- amorphous multicomponent oxide with In, Ga and Zn cations in a mole ratio of 4:2:3, O atom (bonded to 3 In; 3.51 Å from the defect) at interstitial H (charge -1; as a hydroxyl; nearest metals Zn at 2.7 Å, Ga at 2.7 Å, Zn at 2.7 Å, In at 2.8 Å and In at 3.0 Å): r²SCAN (remark: not checked against measurements; a learned potential made the glass; metals trap two of the electrons, and in HSE06 such forms are almost never as stable as charge +1; includes a lasting rearrangement of the glass; without the cell's charged background, about 0.2 eV higher per unit of positive charge; with the core hole its sign may differ) ΔEB(O 1s, initial state) with respect to the pristine-film O average -0.63 eV, initial-state chemical shift of the O 1s XPS binding energy from the same atom's defect-free value -0.62 eV